When F substituting for S in In4Bi3S10 (P-1) (2i site at (0.38, 0.46, 0.67), under the growth conditions most favorable for the defect) is calculated with r²SCAN with HSE06 band edges (remark: further charges may be stable), the energy of formation for net charge +1 with the electron chemical potential at the VBM is -0.60 eV and the energy of formation for net charge -1 with the electron chemical potential at the VBM is 2.35 eV.
We ran r²SCAN on a random alloy of Nb3Te0.5Pt0.5 (Pm-3n) and found that its average Nb–Te bond length is 2.93 Å and its average Nb–Pt bond length is 2.91 Å.
We ran r²SCAN on a (103)-oriented HgCu2CaBa2O6 surface (P4/mmm) (a half layer of CaHg termination above CuO) and found that its Cu magnetic moment (topmost sites, within atomic spheres) is 0.35 μB.
We ran r²SCAN+rVV10 on a randomly mixed alloy of Hf0.35Zr0.65Se3 (P21/m) and found that its average Hf–Se bond length is 2.76 Å and its average Zr–Se bond length is 2.78 Å.